First-principles data

Sc2MoO6 (space group P42/mnm), (100) surface plane, O termination above 2 O, from the bulk band edges
functional: HSE06
ionization potential (IP): 8.49 eV

zinc-blende HgSe (space group F-43m)
functional: r²SCAN+rVV10
closest Hg–Se contact distance: 2.66 Å

AgI (space group P4/nmm)
functional: HSE06
theoretical band gap of the monolayer: 3.15 eV

Cu2CdGeSe2S2 (space group C2), (101) surface plane, CuS termination above CdGeSe2
functional: r2SCAN
change in distance of the outermost Cu atoms from the slab midplane on relaxation: -0.56 Å
change in distance of the outermost S atoms from the slab midplane on relaxation: 0.04 Å

Mg2GeO4 (space group Fd-3m), (110) surface plane, half a layer of MgO2 termination above MgGeO2
functional: r2SCAN
surface energy: 2.15 J m-2

SrGa2S4 (space group Cccm), (011) surface plane, 2 S termination above Ga, from the bulk band edges
functional: r2SCAN
electron affinity: 3.53 eV

Sr(NO3)2 (space group Pa-3), Er on Sr's site, in equilibrium with the phases into which the crystal would decompose
functional: r²SCAN with HSE06 band edges
remark: further charges may be stable
defect formation energy of the +1 charge state for EF at the valence band edge: 0.09 eV
defect formation energy of the 0 charge state for EF at the valence band edge: 4.22 eV
defect formation energy of the -1 charge state for EF at the valence band edge: 9.21 eV

SrEuI2F2 (space group P4mm)
functional: r²SCAN+rVV10
area-normalized exfoliation energy: 15.6 meV/Å^2
exfoliation energy E_exf: 46 meV per atom
vacuum level difference between the two sides of the monolayer: 0.03 eV